Simulation summary

Crystal & System & Functional & Remark & Result \\
\hline
N–Bi pair (neutral atoms, isolated) & spin treatment: unrestricted, state: lowest found & scalar-relativistic r²SCAN & spin-contaminated, so the true ground state's may differ & net number of unpaired spins (2 Å apart) 0.00 \\
C–Te pair (neutral atoms, isolated) & spin treatment: unrestricted, state: lowest found & scalar-relativistic r²SCAN & - & net number of unpaired spins (0.45 Å apart) 2; net number of unpaired spins (0.5 Å apart) 2; net number of unpaired spins (0.6 Å apart) 2; net number of unpaired spins (0.7 Å apart) 2; net number of unpaired spins (0.8 Å apart) 2; net number of unpaired spins (0.9 Å apart) 2 \\
Li–Ca pair (neutral atoms, isolated) & spin treatment: unrestricted, state: lowest found & scalar-relativistic r²SCAN & - & net number of unpaired spins (2.8 Å apart) 1; net number of unpaired spins (3 Å apart) 1 \\
an isolated pair of neutral Au and Hg atoms & lowest electronic state found, spin-unrestricted & scalar-relativistic PBE0 & unlike r2SCAN's & net number of unpaired spins (0.45 Å apart) 3 \\